SrAgP in #194, start: r²SCAN, carriers: electrons by G0W0 from r²SCAN, with spin-orbit coupling where it matters, averaged at 300 K, over all directions → mean electron mass by G0W0 0.11 mₑ
Bi2Pt2O7 in Fd-3m by a search for surface states (r²SCAN) (remark: may differ on a face or cut of like energy) → theoretical part of the gap that surface states fill 1.05 eV
AlB2-type TiB2 in #191, nonmagnetic calculation by r2SCAN → formation energy -1.1 eV/atom [expt.: TiB2 (hexagonal, P6/mmm): formation enthalpy = -324.1 kJ/mol]
BiIn2S4 in #74 by r²SCAN+rVV10 → shear modulus 10 GPa, Young's modulus 28 GPa